formula & symmetry & theory & result \\
\hline
Ca2AuAs & Fm-3m, cubic & r²SCAN shifted to the HSE06 gap + spin-orbit coupling & refractive index extrapolated to infinite wavelength 6.49; high-frequency relative permittivity 42.2; RI at 589 nm 3.22; photon energy at which the direct absorption coefficient reaches 1 μm⁻¹ 0.21 eV; theoretical blueshift of the absorption onset from the bandgap 0.16 eV; photon energy at which the direct absorption coefficient reaches 10 μm⁻¹ 0.70 eV \\
Ca2MgWO6 & I4/m & HSE06 & theoretical band gap 4.71 eV \\
La5AuIn2 & Pbam, orthorhombic & r²SCAN & occupation n_5s per In atom 1.2; DOS-weighted average of E − EF over occupied In 5s states -5.21 eV; occupation n_5p per In atom 2.2; DOS-weighted average of E − EF over occupied In 5p states -1.19 eV \\
Co2Ni8Ir & C2/m & r²SCAN & net spin moment 0.95 μB/atom \\